RuOF3 in P212121
functional: DFT (r2SCAN)
mass-specific isochoric heat capacity at 298 K: 0.548 kJ/(kg K)

Mn2ZrSnO6 in R3, temp. 300 K
functional: r2SCAN+U
κL along a: 7.3 W/(m·K)
LTC along the b-axis: 7.3 W/(m·K)
lattice thermal conductivity along [001]: 6.8 W/(m·K)